Simulation summary

We ran r²SCAN+SOC on MnZn2Ge in P4/mmm and found that its orbital moments (spins along c, Mn) is 0.015 μB and its orbital moments (spins along a, Mn) is 0.018 μB.